Computed values

formula & symmetry & system & functional & energy relative to the unstrained cell [meV/atom] & mean in-plane stress, positive in tension [GPa] \\
\hline
Cd$_{3}$In$_{2}$GeO$_{8}$ & Cm & -1.5% (001) biaxial strain & SevenNet-0+D3(BJ) (machine-learned potential) & 2.667 & -2.102 \\